Computed values

According to HSE06 ΔSCF on r²SCAN+rVV10 geometries, a C atom (in a molecule with no bond to the surface; bonded to 3 C and Hf; one of 2 alike) of intact adsorbed Hf(MeCp)2Me(OMe) on α-cristobalite SiO$_{2}$(101) surface with 4.9 single silanol groups per nm² (0.61 nm⁻² coverage) (remark: its lab check passed, but had no case like this) has a C 1s binding energy (referenced to the vacuum level of the adsorbate-free surface, calibrated to one measured line) of 290.21 eV.